Y2PtCu [P4/mmm]; N12; calculated band gap 0.00 eV
ZrSi [Fm-3m]; r²SCAN; calculated band gap 0.00 eV [expt.: ZrSi (B27, Pnma): band gap = 0 eV (metallic, no gap)]
TiSi2C3 [Pmm2]; PET-MAD-S 1.6 (machine-learned potential); volume 11.2 Å³ per atom
RbAlPH [P6_3mc], (0001)-plane biaxial strain: +1.5%; B3LYP+SOC; calculated smallest direct gap 3.677 eV; energy relative to the unstrained cell 3.314 meV/atom; mean in-plane stress, positive in tension 1.538 GPa
SOF2 [P1]; DFT-LDA (remark: without LO-TO splitting); highest zone-center phonon frequency 1237 cm⁻¹
C3Ge3Si2 [Pmm2]; r²SCAN; density 4.448 g/cm³; mean distance to the nearest neighbour 1.991 Å; lattice constant a 2.851 Å; lattice constant b 3.084 Å; lattice constant c 13.17 Å; mean distance from the C site to its 4 nearest neighbours 1.821 Å
In6TeS5 [Cm]; PBEsol+D3(BJ); mean electron effective mass 0.11 electron masses
InAl4P4N [R3m]; r²SCAN; calculated smallest direct gap 0.172 eV